Calculated properties

Zr2Ga (P6_3/mmc, #194) was studied in GAM, where its softest optical mode frequency at q = 0 (negative if unstable) equals 94.52 cm-1.

LuZr3In2 (P-3m1, #164) (same cell size and shape as HfZr3In2) was studied in hybrid DFT (HSE06), where its softest optical mode frequency at q = 0 (negative if unstable) equals 75.52 cm-1.

NbW4Mo (C2/m) (at 2 GPa) was studied in DFT (r2SCAN), where its softest optical mode frequency at q = 0 (negative if unstable) equals 150.4 cm-1.

Pd2Si (palladium silicide) (Fm-3m, #225) was studied in hybrid DFT (HSE06), where its softest optical mode frequency at q = 0 (negative if unstable) equals 158.7 cm-1.

Within DFT (PBEsol), Li2Ga2S3Se (C2, #5) is found to have a softest optical mode frequency at q = 0 (negative if unstable) of 90.61 cm-1, a mean electronic dielectric constant ε∞ of 5.293 and a long-wavelength index of refraction (isotropic average) of 2.301.

Within DFT (PBEsol), Be2STe (I-42d, #122) is found to have a softest optical mode frequency at q = 0 (negative if unstable) of 119.7 cm-1, a mean electronic dielectric constant ε∞ of 6.817, a long-wavelength index of refraction (isotropic average) of 2.611 and an extraordinary minus ordinary refractive index of 0.007.

NaRbBi2S4 (C2) was studied in DFT (PBEsol), where its softest optical mode frequency at q = 0 (negative if unstable) equals 44.17 cm-1.

Within DFT (PBEsol), HfGeO4 (hafnium germanate) (I4_1/a, #88) is found to have a softest optical mode frequency at q = 0 (negative if unstable) of 139.9 cm-1, an average κL at room temperature of 11.09 W/m-K, a κL perpendicular to c at room temperature of 12.16 W/m-K, a κL along the c axis at room temperature of 8.933 W/m-K and a direction-averaged lattice contribution to the thermal conductivity at room temperature with every element isotopically pure of 11.19 W/m-K.

Within DFT (r2SCAN), Sn5S2Se2Te (R3m, #160) is found to have a softest optical mode frequency at q = 0 (negative if unstable) of 30.58 cm-1.

Ru2Si (P-62m, #189) (same cell size and shape as Co2Si) was studied in PET-OMat-S (machine-learned potential), where its softest optical mode frequency at q = 0 (negative if unstable) equals 148.1 cm-1.

Within DFT (r2SCAN), SnSi3O8 (Cmmm, #65) is found to have a softest optical mode frequency at q = 0 (negative if unstable) of 190.9 cm-1, an average κL at room temperature of 23.70 W/m-K and a direction-averaged lattice contribution to the thermal conductivity at room temperature with every element isotopically pure of 24.35 W/m-K.

ScAlO3 (R-3) was studied in DFT (PBEsol), where its softest optical mode frequency at q = 0 (negative if unstable) equals 231.9 cm-1, its mean electronic dielectric constant ε∞ equals 4.173, its average κL at room temperature equals 14.01 W/m-K, its κL perpendicular to c at room temperature equals 13.88 W/m-K, its κL along the c axis at room temperature equals 14.28 W/m-K and its direction-averaged lattice contribution to the thermal conductivity at room temperature with every element isotopically pure equals 14.02 W/m-K.

Within DFT (PBEsol), MgSc2SnO6 (R3, #146) (under 12 GPa pressure) is found to have a softest optical mode frequency at q = 0 (negative if unstable) of 199.6 cm-1, a mean electronic dielectric constant ε∞ of 4.330, a long-wavelength index of refraction (isotropic average) of 2.081 and an extraordinary minus ordinary refractive index of -0.071.

Within DFT (PBEsol), orthorhombic LaGaO3 (Pnma) is found to have a softest optical mode frequency at q = 0 (negative if unstable) of 75.13 cm-1, a mean electronic dielectric constant ε∞ of 5.076 and a long-wavelength index of refraction (isotropic average) of 2.253.

Ti2Ge (I4/mcm) was studied in DFT (r2SCAN), where its softest optical mode frequency at q = 0 (negative if unstable) equals 118.7 cm-1.

Within SevenNet-l3i5 (machine-learned potential), ScCoRhSi2 (I-4m2, #119) is found to have a softest optical mode frequency at q = 0 (negative if unstable) of 136.9 cm-1.

spinel cadmium aluminate was studied in r2SCAN+D3(BJ), where its softest optical mode frequency at q = 0 (negative if unstable) equals 141.9 cm-1, its mean electronic dielectric constant ε∞ equals 3.431, its long-wavelength index of refraction (isotropic average) equals 1.852 and its extraordinary minus ordinary refractive index equals 0.000.

HfZr2SnC4 (P3m1, #156) was studied in DFT (PBEsol), where its softest optical mode frequency at q = 0 (negative if unstable) equals 60.82 cm-1.

Within DFT (PBEsol), Sr2Mg2Au2Si3Ge (C2, #5) is found to have a softest optical mode frequency at q = 0 (negative if unstable) of 62.90 cm-1.

Within DFT (r2SCAN), ZrAu4 (I4/m, #87) (same cell size and shape as TiAu4) is found to have a softest optical mode frequency at q = 0 (negative if unstable) of 88.40 cm-1.

YNiInSi2 (I-4m2, #119) was studied in DFT (r2SCAN), where its softest optical mode frequency at q = 0 (negative if unstable) equals 85.00 cm-1.

ZrMoSe3Te (P3m1, #156) ([1-100]–[0001] shear strain: +4.5%) was studied in r2SCAN+rVV10, where its softest optical mode frequency at q = 0 (negative if unstable) equals 18.45 cm-1.

Within DFT (PBEsol), RbReCl6 (R-3, #148) (ε_biax = +1% in the (10-10) plane) is found to have a softest optical mode frequency at q = 0 (negative if unstable) of 37.16 cm-1.

TiSnPtS6 (R3) (at 4 GPa) was studied in rVV10, where its softest optical mode frequency at q = 0 (negative if unstable) equals -58.48 cm-1.

Within PET-MAD-S 1.6 (machine-learned potential), ZnSnP2 (zinc tin phosphide) (R3m, #160) is found to have a softest optical mode frequency at q = 0 (negative if unstable) of 59.72 cm-1.

Within DFT (r2SCAN), La6As2SbBi3 (C2/m) (at 6 GPa) is found to have a softest optical mode frequency at q = 0 (negative if unstable) of 46.38 cm-1.

Within PET-OMat-S+D3(BJ) (machine-learned potential), BeZn4Se5 (I-4, #82) is found to have a softest optical mode frequency at q = 0 (negative if unstable) of 77.65 cm-1, an average κL at room temperature of 12.60 W/m-K, a κL perpendicular to c at room temperature of 12.79 W/m-K, a κL along the c axis at room temperature of 12.22 W/m-K and a direction-averaged lattice contribution to the thermal conductivity at room temperature with every element isotopically pure of 13.13 W/m-K.

Ba2CoAuN (P4/mmm, #123) (under 1.5 GPa pressure) was studied in DFT (PBEsol), where its softest optical mode frequency at q = 0 (negative if unstable) equals 29.75 cm-1.

Within CHGNet 0.3.0 (machine-learned potential), NbRh (P4/mmm, #123) ([100]–[001] shear strain: +1.2%) is found to have a softest optical mode frequency at q = 0 (negative if unstable) of 55.55 cm-1.

CuSn (P6/mmm, #191) was studied in DFT (r2SCAN), where its softest optical mode frequency at q = 0 (negative if unstable) equals 34.88 cm-1.

Ba2ZrTiN4 (P4mm, #99) (ε_biax = +1.2% in the (001) plane) was studied in DFT-LDA, where its softest optical mode frequency at q = 0 (negative if unstable) equals 79.12 cm-1.

Within DFT (r2SCAN), Zr3CuAu2Ga3Sn3 (P-1) (-3% biaxial strain in the (010) plane, other dimensions held) is found to have a softest optical mode frequency at q = 0 (negative if unstable) of 44.37 cm-1.